DFT results

subsurface interstitial S under the Si/Ti-terminated C54-TiSi2(131) surface, axes a < b < c, 1.4 S atoms/nm², most stable site 2.15 to 4.3 Å deep by BEEF-vdW on rescaled rev-vdW-DF2 geometries (remark: the same calculation in rev-vdW-DF2 missed its lab check on pure metals; a host atom moved far off its site; metastable, as a structure with a displaced host atom lies over 1 eV lower) → absorption energy (S referenced to gas-phase H2S − H2, negative = exothermic) 2.95 eV, ΔE vs. S(ads) 5.18 eV
Al-terminated θ-CuAl2(001) with subsurface interstitial F, 1.4 F atoms/nm², lowest-energy site within 2.15 Å below the surface by rev-vdW-DF2 (remark: this method missed its lab check on pure metals) → solution energy E_sol of F relative to HF(g) − ½ H2(g) (E_sol < 0 exothermic) -0.38 eV
subsurface interstitial B under the Co/Si-terminated CoSi2(110) surface, 1.2 B atoms/nm², most stable site 2.15 to 4.3 Å deep by rev-vdW-DF2 (remark: this method missed its lab check on pure metals) → reaction energy ΔE for BH3(g) → absorbed B + 3/2 H2(g) (ΔE < 0 exothermic) 0.54 eV, ΔE vs. B(ads) 0.75 eV
N in a subsurface interstitial site of stepped Ru(10-15), N areal density 1.0 nm⁻², energetically preferred site between 2.15 and 4.3 Å deep by r2SCAN+rVV10 on rescaled rev-vdW-DF2 geometries (remark: the same calculation in rev-vdW-DF2 missed its lab check on pure metals) → reaction energy ΔE for NH3(g) → absorbed N + 3/2 H2(g) (ΔE < 0 exothermic) 2.69 eV, ΔE vs. N(ads) 3.18 eV
C occupying an interstitial site under the Ni-terminated (100) surface of delta-Ni2Si, lattice setting b < a < c, 1.9 × 10¹⁴ C atoms/cm², most stable site at depth 2.15–4.3 Å by RPBE on rescaled rev-vdW-DF2 geometries (remark: the same calculation in rev-vdW-DF2 missed its lab check on pure metals; the clean slab may be magnetic) → C absorption energy relative to CH4(g) − 2 H2(g) (negative if exothermic) 4.07 eV
B at a subsurface interstitial site of the Si/Ti-terminated Ti5Si3(0001) surface, 2.1 B atoms/nm², lowest-energy site within 2.15 Å below the surface by rev-vdW-DF2 (remark: this method missed its lab check on pure metals) → reaction energy ΔE for BH3(g) → absorbed B + 3/2 H2(g) (ΔE < 0 exothermic) -2.63 eV, ΔE vs. B(ads) -2.21 eV
subsurface S interstitial at the Si-terminated PtSi(011) surface, lattice setting b < a < c, 1.3 × 10¹⁴ S atoms/cm², most stable site at depth 2.37–4.73 Å by r2SCAN+rVV10 on rescaled rev-vdW-DF2 geometries (remark: the same calculation in rev-vdW-DF2 missed its lab check on pure metals; metastable, as a structure with a displaced host atom lies lower) → absorption energy (S referenced to gas-phase H2S − H2, negative = exothermic) 3.73 eV, ΔE vs. S(ads) 4.76 eV
interstitial B in the subsurface region of the Mo/Si-terminated tetragonal MoSi2(110) surface, 1.9 B atoms/nm², lowest-energy site within 2.15 Å below the surface by RPBE on rescaled rev-vdW-DF2 geometries (remark: the same calculation in rev-vdW-DF2 missed its lab check on pure metals; metastable, as a structure with a displaced host atom lies lower) → reaction energy ΔE for BH3(g) → absorbed B + 3/2 H2(g) (ΔE < 0 exothermic) -0.04 eV, ΔE vs. B(ads) 0.10 eV
subsurface interstitial B under the Mo(111) surface, 1.9 B atoms/nm², most stable site 2.15 to 4.3 Å deep by r2SCAN+rVV10 on rescaled rev-vdW-DF2 geometries (remark: the same calculation in rev-vdW-DF2 missed its lab check on pure metals) → reaction energy ΔE for BH3(g) → absorbed B + 3/2 H2(g) (ΔE < 0 exothermic) 0.44 eV, ΔE vs. B(ads) 1.67 eV
O at a subsurface interstitial site of the Al/Rh-terminated RhAl(110) surface, O areal density 1.3 nm⁻², energetically preferred site between 2.15 and 4.3 Å deep by BEEF-vdW on rescaled rev-vdW-DF2 geometries (remark: the same calculation in rev-vdW-DF2 missed its lab check on pure metals) → absorption energy (O referenced to gas-phase H2O − H2, negative = exothermic) 2.92 eV, ΔE vs. O(ads) 3.52 eV